According to r2SCAN molecular dynamics, one impact of a neutral 25 eV He atom on bare W(100) (incident along the normal, on a line that passes 1.21 Å from W at the top and 1.58 Å from W at the top, slab at 0 K, depths below the host's highest atom, negative above it) (remark: one trajectory, not a mean) has a nearest-neighbor distance of the projectile at t = 0.4 fs of 3.49 Å, a nearest-neighbor distance of the projectile at t = 2.3 fs of 2.89 Å, a nearest-neighbor distance of the projectile at t = 4.1 fs of 2.31 Å, a nearest-neighbor distance of the projectile at t = 6 fs of 1.79 Å, a nearest-neighbor distance of the projectile at t = 8 fs of 1.39 Å and a nearest-neighbor distance of the projectile at t = 10.3 fs of 1.35 Å.